Calculated properties

We ran HSE on the O_S defect in ordered GeSe₀.₇₅S₀.₂₅ (P1̄) (ordered alloy) and found that its only stable charge state is 0.00 e. When the Be_Cd defect in wurtzite CdS (P6₃mc) is calculated with r2SCAN+rVV10 with HSE06 band edges, the only stable charge state is 0.00 e. We ran HSE on the N_P defect in ordered Ga₀.₂₅Al₀.₇₅P (P4̄3m) (ordered alloy) and found that its only stable charge state is 0.00 e. When an aluminum dopant on a bismuth site in rhombohedral Bi2Se3 (R-3m) is calculated with r2SCAN+rVV10 with HSE06 band edges (remark: a further charge may be stable; this method missed its lab check), the only stable charge state is 0.00 e. When the Gd_As defect in As₂Se₃ (C2/m) (4i Wyckoff site, 6 Se neighbours, mean distance 2.68 Å) is calculated with r2SCAN+rVV10 with HSE06 band edges (remark: the carriers may be the host's own; a further charge may be stable; this method missed its lab check), the only stable charge state is 0.00 e. When the Y_Al defect in ordered Ga₀.₅Al₀.₅Sb (P4̄m2) (ordered alloy) is calculated with HSE, the only stable charge state is 0.00 e.